| Crystal | Case | Theory | Remark | Result |
|---|---|---|---|---|
| α-cristobalite SiO2(101) with 4.9 single silanols per nm² | etch step (*NH)3SiF + HF(g) → (*NH)2SiF2 + *NH2 (HF breaking the Si-N back bond; NH in place of three of the site's O neighbours), 1.63 nm² cell | rev-vdW-DF2//r2SCAN+rVV10 | r2SCAN+rVV10 missed its lab check on barriers | activation energy from the adsorbed state 1.02 eV; relative energy of the transition state, with the separated reactants as zero 0.40 eV; E_b,rev 0.79 eV |
| Mg-substituted wurtzite ZnO (16.7% cation-site substitution) | (0001) epitaxial film, +3% biaxial strain, alloy modeled by one Zn40Mg8O48 SQS | PBEsol | not checked against measurements | static relative permittivity ε_r normal to c at constant strain 9.47; static dielectric constant parallel to c at constant strain, ε_∥^S 10.87 |
| gaseous ZnMe(OMe) | name: methoxo(methyl)zinc | PBE0-D3(BJ)//ωB97X-D3(BJ) | not checked against measurements; the ion is at best metastable | adiabatic EA -0.08 eV; VDE (anion) 0.71 eV |
| underdense amorphous InGaZnO4 of density 5.24 g/cm³ | O atom (bonded to 3 In and 1 Zn; 2.81 Å from the defect) at an O vacancy holding one H (charge +1; as H on metal; the missing O was bonded to 2 In and 1 Zn; nearest metals In at 2.0 Å, In at 2.1 Å, Zn at 2.2 Å, Zn at 3.1 Å and Ga at 3.2 Å) | r2SCAN | not checked against measurements; a learned potential made the glass; without the cell's charged background, about 0.2 eV higher per unit of positive charge; with the core hole its sign may differ | initial-state O 1s binding energy relative to the average for oxygen in the defect-free film -0.27 eV; initial-state contribution to the O 1s binding energy shift, referenced to the same atom with no defect present 0.03 eV |
| bare TiN(100) versus hydroxylated monoclinic ZrO2(-111), with 4.5 bridging OH per nm² | initial uptake of tetrakis(dimethylamido)zirconium after the inhibitor (dimethylamino)trimethylsilane (100 Pa; a full layer wherever it stays), precursor pressure at the surface 10 Pa | transition-state theory on rev-vdW-DF2//r2SCAN+rVV10 (no better than guessing on published processes) | this method missed its lab check on sticking probabilities; first steps on ideal surfaces, not a film's selectivity; this approach missed its lab check on selectivity | log10(rate on TiN(100) / rate on ZrO2) at 150 °C 50.3 |
| a-Al2O3 with an OH site density of 7.2 sites/nm² | reaction PH2(tBu) → C4H10P* + H* (by P-H scission, with the H going to the surface's O; PH2(tBu) = (tert-butyl)phosphine), surface cell area 1.11 nm² | r2SCAN+rVV10 | this method missed its lab check on barriers; a lower path may exist; one patch of a glass that a learned potential made; the slab has a lower form | activation barrier from the adsorbed state 1.76 eV; transition-state level, with the zero of energy at the separated reactants 0.82 eV |
| near-interface N dangling bond with mixed back bonds (two Ga, one Al) for Si3N4 on polar-oriented Al0.25Ga0.75N | 1.0 Å into the Al0.25Ga0.75N from interface 2, the N face, (000-1), of Al0.25Ga0.75N against Si3N4, total charge 0, reaction: N• + H2 → N-H + H | HSE06 | one path at one site in one model; the dangling bond's spin starts on another atom; the bonds that change differ from those named; the released atom ends up bonded, not free; an end point may not be fully relaxed; the path dips below its end; not checked against measurements | final-state energy relative to the isolated neutral dangling bond and gas-phase H2 0.15 eV |
| hydroxylated hexagonal La2O3(0001) (10.0 OH/nm²) | C atom (in C6H16HfN2; bonded to 3 H and N; one of 2 alike) of the adsorbed product of the step O-H* + O-Hf(NEtMe)3* → (O)2Hf(NEtMe)2* + HNEtMe (earlier: Hf(NEtMe)4 binds at O-H and loses NEtMe as HNEtMe), coverage = 0.83/nm2 | HSE06 ΔSCF on r2SCAN+rVV10 geometries | not checked against measurements; one of several forms of this termination; the surface is metastable, as it has a lower form; the product may have lower forms; a little less sure, as it converged slowly | C 1s core-electron binding energy (CEBE) relative to that of C with 3 H and one N as bonded neighbors in the free TEMAH molecule -1.67 eV |